Computed values

Crystal	System	Method	Remark	Overall energy of reaction per atom etched [eV]
six-coordinated surface site of ScF₃(100)	reaction Sc* + 3 F* + Hacac(g) → Sc vacancy + ScF2(acac)(g) + HF(g) at a top Sc atom (originally bonded to 6 F), 1.62 nm² surface cell	HSE06-D3(BJ)//r2SCAN+rVV10	r2SCAN+rVV10 missed its lab check on which materials etch; includes a rearrangement of the surface; the vacancy's form may be peculiar to r2SCAN+rVV10	4.14